Calculated properties

r2SCAN+rVV10 on rev-vdW-DF2 geometries predicts that an ordered monolayer of the carboxylic acid C13H10O2 (R-COOH → RCOO* + H*, R = biphenyl-4-yl, H* on a surface anion) on uncovered (110) surface of TiO2 with the rutile structure (Γ = 2.61 molecules nm⁻², 1/cell) (remark: this kind of calculation missed its lab check; sensitive to the slab's thickness; such changes were mostly too negative) has a coating-induced work function change Δφ from the vacuum level shift under flat-band conditions of -1.47 eV.
G0W0@ωB97X-D3(BJ)//ωB97X-D3(BJ) gives gaseous MnCp(C2Me2)(CO) (name: (2-butyne)(carbonyl)(cyclopentadienyl)manganese) (remark: not checked against measurements; a ground state's spin is unsure) a binding energy of the occupied level numbered 19 from the HOMO, degenerate sets counted once of 14.6 eV, a binding energy of the occupied level numbered 20 from the HOMO, degenerate sets counted once of 14.6 eV, a binding energy of the occupied level numbered 21 from the HOMO, degenerate sets counted once of 14.8 eV, a binding energy of the occupied level numbered 22 from the HOMO, degenerate sets counted once of 15.3 eV, a binding energy of the occupied level numbered 23 from the HOMO, degenerate sets counted once of 16.2 eV and a binding energy of the occupied level numbered 24 from the HOMO, degenerate sets counted once of 17.5 eV.
HSE06-D3(BJ) on r2SCAN+rVV10 geometries predicts that a bilayer of SnSSe (Se-Sn-S from the bottom) on SnSSe (S-Sn-Se from the bottom) sliding from AbC AcB to AbC BaC stacking (stacking written from the bottom layer up, anion sites capitalized) (remark: not checked against measurements) has a change in the electrostatic potential rise from the vacuum below to the vacuum above of -7.3 mV and a 2D switchable OOP polarization (half the absolute change in dipole moment per area) of 0.032 pC/m.
HSE06 predicts that a missing oxygen atom paired with strontium incorporated on the zirconium sublattice (v_O–Sr_Zr) in monoclinic ZrO2 (P2_1/c) (+1 charge state, spin-1/2, at the O site with 3 Zr neighbors at an average distance of 2.09 Å, near-C1 symmetry) (remark: this charge is never the stable one) has a total net spin on oxygen atoms of 1.03 electrons, a total net spin on strontium atoms of 0.00 electrons and a total net spin on zirconium atoms of -0.04 electrons.
r2SCAN gives an O atom (bonded to 1 In, 1 Ga and 2 Zn; 3.88 Å from the defect) at an O vacancy holding one H (charge +1; as H on metal; the missing O was bonded to 2 Ga and 1 Zn; nearest metals Ga at 1.8 Å, Zn at 2.2 Å, Ga at 2.9 Å, Zn at 3.1 Å and Zn at 3.2 Å) in amorphous In-Ga-Zn oxide (In:Ga:Zn = 1:1:2) (remark: such values missed their lab check; a learned potential made the glass; includes a lasting rearrangement of the glass) a ¹⁷O NMR quadrupolar coupling parameter C_Q of 5.10 MHz and a quadrupolar asymmetry parameter ηQ of 0.35.
HSE06 gives carbon on oxygen's site with extra hydrogen near the interface of amorphous SiO2 on amorphous InGaZnO4, model 2 (in the amorphous InGaZnO4, 3.7 Å away from interface 1) (remark: one site in one model) a net spin polarization N↑ − N↓ in charge state -1 of 0.00 μB.
harmonic transition-state theory on r2SCAN+rVV10//rev-vdW-DF2 gives the reaction Ru(cymene)(tmm)* → Ru(cyclo[C(C(CH3)2)CHCHC(CH3)CHCH])(tmm)* + H* on Ru(0001) precovered with 1.9 tmm per nm² (1.59 nm² cell, cymene: p-cymene, tmm: trimethylenemethane) (remark: the same calculation in rev-vdW-DF2 missed its lab check on clean surfaces' barriers; the barrier may be too high, as the path starts above the reactants' lowest state; any barrier to entering the layer is left out; may be too fast, as any rise to the separated fragments isn't counted) a common logarithm of the reaction probability per surface collision from the gas phase at 300 °C, layer blocking not included of -0.6.
ωB97M-V/SMD//B3LYP-D4 gives acid-hydrolytic Ge-H bond rupture in the GeH2(SiH3)-H cluster of SiGe with H3O⁺ in water (adduct-free direct pathway, 1 M etchant, 3 added explicit waters) (remark: this method missed its lab check) a free energy of the pre-reaction complex with respect to the isolated reactants at 25 °C of 33.9 kJ mol⁻¹, a free energy barrier measured from the isolated reactants at 25 °C for forming Ge–O and breaking Ge–H with 2 H transfers of 147.9 kJ mol⁻¹ and a Gibbs free energy of the product complex relative to the separated reactants at 25 °C of 29.7 kJ mol⁻¹.
HSE06 gives zirconium incorporated on the aluminum sublattice paired with zinc incorporated on the aluminum sublattice (Zr_Al–Zn_Al) in alpha-Al2O3 (lowest formation energy configuration for each q) (remark: the supercell may bias an open shell's anisotropy; not checked against measurements) a minimum principal component of the elastic dipole tensor, charge state +1, Fermi level at the valence band maximum (positive for expansion) of 23.6 eV, an intermediate principal value of the elastic dipole tensor (positive = expansive) for charge state +1, Fermi level at the VBM of 25.9 eV and a largest principal value of the elastic dipole tensor in charge state +1 with the Fermi level at the VBM (positive for lattice expansion) of 28.2 eV.
r2SCAN gives MgZnO2 (Pmc21) with Ga on 6.25% of the Mg sites (1.3×10²¹ cm⁻³) (ordered alloy, periodic array of neutral dopants, at the undoped r2SCAN lattice, no spin-orbit coupling) (remark: not checked against measurements) a M_rms·V_cell for dopant scattering of electrons (q = 0.74 Å⁻¹, states 1.26 eV from Ec) of 79 eV Å³.
RPBE on r2SCAN geometries predicts that gallium incorporated on the tantalum sublattice (Ga_Ta) in Ta4N3 (I4/mmm) (rocksalt superstructure with ordered vacancies, minimum over the inequivalent sites) (remark: not checked against measurements) has a Ga impurity formation energy, referenced to bulk Ga and bulk Ta of 2.03 eV.
r2SCAN gives HfC (Fm-3m) (under [110] uniaxial tensile stress) (remark: past the first instability in r2SCAN) a strain energy at 17.5% tensile strain of 405.7 meV/atom, a strain energy at 20% tensile strain of 505.4 meV/atom, a strain energy at 22.5% tensile strain of 609.7 meV/atom, a strain energy at 25% tensile strain of 717.1 meV/atom, a strain energy at 27.5% tensile strain of 825.9 meV/atom and a strain energy at 30% tensile strain of 934.6 meV/atom.